Calculated properties

## Ti₆IrBi (Pm-3, #200), +1.5% biaxial strain parallel to (001)
GGA-PBEsol results
density of states within about 0.2 eV of the Fermi level: 1.120 states/eV per atom
energy relative to the unstrained cell: 5.734 meV/atom
mean in-plane stress, positive in tension: 3.555 GPa